{"formula": "amorphous InGaZnO4 of low density (5.24 g/cm³)", "case": "O atom (bonded to 2 In and 1 Zn; to 2 In and 2 Zn without the defect; 2.39 Å from the defect) at an O vacancy holding one H (charge -1; as H on metal; the missing O was bonded to 2 In and 1 Zn; nearest metals In at 1.6 Å, In at 1.8 Å, Zn at 2.2 Å, Zn at 2.6 Å and In at 3.4 Å)", "xc": "HSE06 on r2SCAN geometries", "remark": "such values missed their lab check; a learned potential made the glass; metals trap two of the electrons, and in HSE06 such forms are almost never as stable as charge +1", "oxygen-17 quadrupolar coupling C_Q [MHz]": 3.70}